Computed values

We ran r2SCAN+rVV10 on a 6-atom W cluster on clean TiSi2(001) in the C54 structure (minimum-energy piled-up or vertical arrangement) (remark: the thin slab distorts; the surface is metastable, as it has a lower form) and found that its shortest W-W distance in the cluster is 2.45 angstrom, its closest contact with a surface Si atom is 2.42 angstrom, its Bader net charge on the supported cluster (positive = electron-deficient) is -0.75 e, its total Hirshfeld spin moment of the cluster is 0.0 μ_B and its metal–support adhesion energy of the whole cluster, with the free cluster held in its adsorbed shape (positive if bound) is 19.77 eV.
We ran optB86b-vdW on a bilayer of WSiGeN4 (N-Si-N-W-N-Ge-N from the bottom) in AbBcBbA BcCaCcB stacking (sites lettered from the bottom, anions in capitals) (remark: not checked against measurements) and found that its interlayer separation measured between the facing planes of atoms is 2.944 angstrom, its potential step ΔV (upper minus lower vacuum) is -895.2 mV, its interlayer C-mode frequency (rigid-layer approximation) is 13.9 cm-1 and its interlayer breathing mode of rigid layers is 25.9 cm-1.
We ran r²SCAN on an O atom (bonded to 1 In and 2 Ga; 3.75 Å from the defect) at an O vacancy holding one H (charge +1; as H on metal; the missing O was bonded to 1 In and 2 Ga; nearest metals Ga at 1.6 Å, Ga at 2.0 Å, In at 2.5 Å, Ga at 3.3 Å and Ga at 3.6 Å) in amorphous In-Ga oxide (In:Ga = 1:5) (remark: not checked against measurements; a learned potential made the glass; without the cell's charged background, about 0.2 eV higher per unit of positive charge; with the core hole its sign may differ) and found that its initial-state O 1s binding energy relative to the average for oxygen in the defect-free film is 0.12 eV and its initial-state ΔBE(O 1s) vs. the same atom without the defect is 0.05 eV.
When interstitial Ga (Ga_{i}) diffusion in AlTi2N [P6_3/mmc] is calculated with PBEsol on r2SCAN geometries (remark: not checked against measurements), the migration energy in the (001) plane is 0.18 eV, the upper bound on the migration barrier for three-dimensional diffusion is 8.32 eV and the formation energy of the highest transition state for Ga migration, referenced to bulk Ga is 1.82 eV.
We ran RPBE//r2SCAN+rVV10 on the removal of one surface atom as Ge(g) on Ge(100)-p(2×2) + 3.1 S/nm², adsorbed on the bare buckled-dimer surface (cell area 1.28 nm²) (remark: not checked against measurements; a rebuilt layer, which a real surface needn't reach; an upper bound) and found that its energy required for removal at the least strongly held site found, any ligands being taken from the surface is 4.09 eV.
We ran RPBE//rev-vdW-DF2 on bond scission in adsorbed SiClI yielding SiCl* + I* on the Ni/Si termination of NiSi(010) (Miller indices for b < a < c) (remark: not checked against measurements) and found that its reaction energy relative to isolated adsorbed species, without coadsorbate interactions is -0.36 eV.
When an antiparallel bilayer of BN sliding from Ab Ba to Ab Cb stacking (stacking order: bottom → top, anions: uppercase) is calculated with rev-vdW-DF2 (remark: not checked against measurements; this method probably binds layers somewhat too strongly), the interlayer binding energy (in Ab Ba stacking) is 19.94 meV/Å², the sliding barrier (out of Ab Ba stacking) is 5.48 meV per unit cell, the sliding barrier per area (out of Ab Ba stacking) is 1.005 meV/Å² and the sliding barrier (out of Ab Cb stacking) is 1.62 meV per unit cell.
We ran harmonic transition-state theory on RPBE//rev-vdW-DF2 on the reaction MoCp(CO)2(NO)* → Mo(cyclo[CCHCHCHCH])(CO)2(NO)* + H* on Mo(321) precovered with 6.6 CO per nm² (A = 1.67 nm²) (remark: may be too fast, as any rise to the separated fragments isn't counted) and found that its log10 of the forward rate coefficient in s⁻¹ at 200 °C is -6.3, its log10 of the forward rate coefficient in s⁻¹ at 300 °C is -3.0, its log10 of the forward rate coefficient in s⁻¹ at 400 °C is -0.7 and its decadic logarithm of the reactive sticking coefficient at 300 °C in the absence of blocking by the layer is -11.5.
When Ge_{Y}–Zr_{Y} in cubic Y2O3 (defect charge 0, sites: Y (6 × O at 2.28 Å) and Y (6 × O at 2.25–2.33 Å)) is calculated with r²SCAN (remark: such values missed their lab check), the initial-state O 1s core-level shift ΔEB with respect to the perfect crystal for the atom at 3.4 Å from the defect centre is 0.12 eV, the initial-state O 1s core-level shift ΔEB with respect to the perfect crystal for the atom at 3.6 Å from the defect centre is 0.48 eV, the initial-state O 1s core-level shift ΔEB with respect to the perfect crystal for the atom at 3.7 Å from the defect centre is 0.43 eV and the initial-state O 1s core-level shift ΔEB with respect to the perfect crystal for the atom at 3.9 Å from the defect centre is 0.21 eV.
When the reaction C2H5* → CH3CH* + H* on Al-terminated D023-ZrAl3(110) is calculated with RPBE//rev-vdW-DF2, the transition-state energy relative to the adsorbed reactant is 1.38 eV.
We ran PBEsol on HSE06 geometries on Hf on C's site in C [Fd-3m] (charge -1, spin 1/2, about D2d symmetry, nucleus: C with 4 C at 1.49 to 1.57 Å, 2.6 Å from the atom with the most spin, mean of 8 alike) and found that its ¹³C isotropic hyperfine parameter a_iso is 60.0 MHz, its dipolar ¹³C hyperfine coupling constant T (A∥ = a_iso + 2T) is 0.68 MHz and its N↑ − N↓ in the atom's Voronoi cell is 0.015 electrons.
We ran r²SCAN on an O atom (bonded to 4 Zn; 2.70 Å from the defect) at interstitial H (charge +1; as a hydroxyl; nearest metals Zn at 2.4 Å, Zn at 2.5 Å, Zn at 2.7 Å, In at 2.8 Å and Zn at 3.0 Å) in amorphous indium-zinc oxide (1:3 In:Zn) (remark: not checked against measurements; a learned potential made the glass; without the cell's charged background, about 0.2 eV higher per unit of positive charge; with the core hole its sign may differ) and found that its initial-state O 1s binding energy relative to the average for oxygen in the defect-free film is -0.18 eV and its initial-state ΔBE(O 1s) vs. the same atom without the defect is 0.19 eV.
When an interfacial S-vacancy–NH complex at the a-HfO2/1L-WS2 interface (1.5 Å from interface 1, on the WS2 monolayer side) is calculated with TASK (remark: one site in one model; the passivant doesn't stay bonded at the defect; includes a wider rearrangement of the stack; the same calculation in HSE06 missed its lab check), the trap level Et(+1/0) measured from EV of the WS2 monolayer is 0.36 eV.
We ran optB88-vdW//rev-vdW-DF2 on atomic Cl adsorbed on Si-terminated MnP-type RhSi(011) (axes b < a < c) precovered with 4.4 CH2CHCH2 per nm² (A = 1.58 nm²) (remark: the same calculation in rev-vdW-DF2 missed its lab check on clean surfaces; the layer rearranges into a higher form than its reference, and a lower one may exist) and found that its ΔE_ads (negative for stable adsorption) is -2.92 eV and its shift in adsorption energy vs. the clean surface (positive if weaker) is 0.72 eV.
We ran r2SCAN+rVV10 on a B atom (bonded to 3 Cl, and to O of the surface) of intact adsorbed BCl3 on non-crystalline HfO2 carrying 6.7 fluorine atoms per nm² of surface (0.84 nm⁻² coverage) (remark: one small patch, and a learned potential made the glass; the surface is metastable, as it has a lower form) and found that its shortest B–Cl bond length is 1.79 angstrom, its longest B–Cl bond length is 1.97 angstrom, its adsorbate–surface B–O bond length is 1.45 angstrom and its height z (z = 0 at the top heavy atom of the adsorbate-free surface) is -1.5 angstrom.
When the reaction (O)2Zr(C5H5)(NMe2)* + H2O → (O)2Zr(C5H5)(OH)* + HNMe2 (co-reactant's ligand exchange; following O-H* + ZrCp(NMe2)3 → O-Zr(C5H5)(NMe2)2* + HNMe2 and then O-H* + O-Zr(C5H5)(NMe2)2* → (O)2Zr(C5H5)(NMe2)* + HNMe2; the grafted Zr is bonded to two O of the surface) on amorphous SiO2 with 4.1 OH per nm² (1.45 nm² cell) is calculated with transition-state theory on r2SCAN+rVV10 (remark: this method missed its lab check on barriers; a higher saddle may lie on the way; one patch of a glass that a learned potential made; the reference surface relaxed to a lower form), the log10 of the rate constant (s⁻¹) for reaction from the adsorbed state at 300 °C is 6.4 and the log10 of the rate constant (s⁻¹) for reaction from the adsorbed state at 400 °C is 7.0.
When one impact of a neutral 12 eV H atom on adsorbate-free buckled-dimer Si(100)-p(2×2) surface (normal incidence, impact line 1.79 Å from a top Si atom and 0.84 Å from another Si atom 1.4 Å below the top, slab at 0 K) is calculated with r2SCAN molecular dynamics (remark: not checked against measurements; the error in the total energy is over a tenth of the energy lost; the slab is thin for this impact; one trajectory, not a mean), the kinetic energy of the transmitted H is 11.09 eV and the share of its energy that the transmitted H keeps is 92.4 %.
When the Sc_{Ge} defect in rutile GeO2 [P4_2/mnm] (charge 0, spin 1/2, about Cs symmetry, nucleus: Ge with 6 O at 1.88 to 1.91 Å, 4.32 Å from the atom with the most spin, mean of 2 alike) is calculated with PBEsol on HSE06 geometries, the ⁷³Ge quadrupolar coupling constant is 15.6 MHz and the N↑ − N↓ in the atom's Voronoi cell is -0.001 electrons.
When the third intermediate in the aqueous cleavage of the Si-O bond of SiF-O at a corner of the prism Si6O9, on the edge between its two triangles, whose other corners bear H (a cluster model of SiO2) by acid hydrolysis with H3O⁺ (3 further explicit waters, etchant at 1 mol/L, associative path; at this point: adduct) is calculated with ωB97M-V/SMD//B3LYP-D4, the Si-O Wiberg bond order (bond to the leaving group) is 0.41, the intrinsic atomic orbital partial charge on the central silicon atom is 1.89 e and the leaving O atom charge (IAO) is -0.82 e.
When the aqueous cleavage of the Si-O bond of SiF2-O in the ring SiF2O(SiH2O)4 (a cluster model of SiO2) by HF (3 further explicit waters, etchant at 1 mol/L, associative path) is calculated with r2SCAN-D4/SMD//B3LYP-D4 (remark: this method missed its lab check), the ΔGPC relative to isolated reactants (T = 25 °C) is 25.7 kJ mol⁻¹.
When one Cl atom captured by the N monovacancy in Ti2CN [I4_1/amd] (Cl next to 6 Ti, 8 C and 4 N, vacancy formation included, Cl from Cl2 gas, removed N referenced to the pure element) is calculated with r2SCAN+rVV10 on rescaled r2SCAN geometries (remark: not checked against measurements), the solution energy E_sol excluding zero-point energy is 3.43 eV and the ZPE-corrected solution energy (ZPE from r2SCAN) is 3.48 eV.
When a surface Ta atom (bonded to 10 Ta, and to Si of the adsorbate; level with the adsorbate-free surface's top heavy atom) beside the adsorbed product of the step SiH4 → SiH3* + H* on clean Ta(110) surface (0.81 nm⁻² coverage) is calculated with RPBE ΔSCF on r2SCAN+rVV10 geometries (remark: its lab check passed, but had no case like this; the product may have lower forms), the Ta 4f7/2 binding energy (referenced to the Fermi level, calibrated to one measured line) is 21.79 eV and the ΔBE(Ta 4f7/2) vs. the substrate peak is 0.22 eV.
When B_{Si}–Mg_{Si} in 4H-SiC (4H polytype, charge -2, spin 1/2, on the quasi-cubic site of Si and the quasi-cubic site of Si, about C1 symmetry, nucleus: B with 4 C at 1.67 to 1.78 Å, part of the defect, 1.67 Å from the atom with the most spin) is calculated with HSE06, the nuclear quadrupole coupling constant of ¹¹B is -0.50 MHz, the electric field gradient asymmetry parameter is 0.80, the N↑ − N↓ in the atom's Voronoi cell is -0.006 electrons, the integrated s spin density inside the atomic PAW sphere is -0.004 electrons and the p-projected spin magnetization within the atom's PAW sphere is -0.009 electrons.
We ran r²SCAN on S-doped Σ11 (113)[1-10] symmetric tilt grain boundary in fcc Ag (minimum-energy interstitial configuration, one solute per 0.70 nm²) (remark: this method missed its lab check) and found that its dopant or impurity segregation energy, bulk Ag substitutional site as zero (negative if trapped) is 0.45 eV.
We ran r²SCAN on Ga-site-doped GaN (P63mc, [Ti]/([Ti]+[Ga]) = 2.78%, N_Ti = 1.2×10²¹ cm⁻³) (periodic array of neutral dopants, at the undoped r2SCAN lattice, site symmetry m) (remark: the same calculation in HSE06 missed its lab check; another form is close in energy, and other methods may prefer it; dopant states pin the Fermi level, so the carrier count is an estimate) and found that its spin-orbit correction to the optical effective mass m*_opt in a rigid-band model of the pristine host at equal electron density is 0.0 %.
When the P_{Ga} defect in AlGaSb2 [P-4m2] (chemically ordered alloy) is calculated with HSE06 (remark: a charge may not be stable), the upper limit of the stable charge-state range is 2 e.
We ran DD-PBE0 on HSE06 geometries on F_{O}–Mg_{Ga} in beta-Ga2O3 [C2/m] (charge +1, spin 1/2, on the O site with 3 Ga at a mean 1.91 Å and the Ga site with 6 O at a mean 2.00 Å, about C1 symmetry, nucleus: O with 3 Ga at 1.85 to 1.93 Å, 2.77 Å from the atom with the most spin) and found that its a_iso(¹⁷O) is -4.52 MHz, its anisotropic ¹⁷O hyperfine coupling constant b (A∥ = a + 2b) is -5.25 MHz, its ¹⁷O nuclear quadrupole coupling e²Qq/h is 6.68 MHz and its N↑ − N↓ in the atom's Voronoi cell is 0.027 electrons.
We ran CCSD(T) with measured sublimation enthalpies on the reaction Ru(Me-amd)2(CO)2(g) + 17/2 O2(g) → Ru(s) + 6 CO2(g) + 4 HCN(g) + 7 H2O(g) (Me-amd: N,N'-dimethylacetamidinate) and found that its enthalpy of reaction at 298 K is -33.70 eV.
When the reaction RhCp(CO)2* → Rh(CO)2* + (Cp)* on Rh(111) precovered with 7.6 CO per nm² (1.57 nm² cell) is calculated with harmonic transition-state theory on optB88-vdW//rev-vdW-DF2 (remark: the same calculation in rev-vdW-DF2 missed its lab check on clean surfaces' barriers; DFT didn't follow the whole path; may be too fast, as any rise to the separated fragments isn't counted), the log10 of the forward rate coefficient in s⁻¹ at 200 °C is -4.2, the log10 of the forward rate coefficient in s⁻¹ at 300 °C is -1.3, the log10 of the forward rate coefficient in s⁻¹ at 400 °C is 0.7 and the decadic logarithm of the reactive sticking coefficient at 300 °C in the absence of blocking by the layer is 0.0.
We ran HSE06 on r2SCAN+rVV10 geometries on HfO2 + 6.25 at.% Nd (cation basis), orthorhombic Pbca, antipolar, with 1.56% of O sites empty to balance the dopant charge (-2% biaxial strain relative to the polar phase's (001) plane, lowest-energy orientation for this phase, one Hf30Nd2O63 SQS cell) (remark: not checked against measurements; 4f levels left out) and found that its calculated band-gap energy (counting any defect levels) is 5.11 eV.
We ran G0W0@ωB97X-D3(BJ)//ωB97X-D3(BJ) on gaseous TeF (name: tellurium monofluoride) (remark: not checked against measurements) and found that its binding energy of occupied level 1, counted from the highest, with levels of like energy grouped is 8.8 eV, its binding energy of occupied level 2, counted from the highest, with levels of like energy grouped is 9.2 eV, its binding energy of occupied level 3, counted from the highest, with levels of like energy grouped is 10.2 eV, its binding energy of occupied level 4, counted from the highest, with levels of like energy grouped is 14.8 eV, its binding energy of occupied level 5, counted from the highest, with levels of like energy grouped is 14.9 eV and its binding energy of occupied level 6, counted from the highest, with levels of like energy grouped is 15.2 eV.
We ran HSE06 on r2SCAN geometries on an O atom (bonded to 1 In and 2 Ga at 1.87 to 2.21 Å) in amorphous InGaZnO4 (cooled at 3 K/ps) (defect-free, quenched sample 6) (remark: such values missed their lab check; a learned potential made the glass) and found that its ¹⁷O quadrupolar coupling constant C_Q is 2.95 MHz.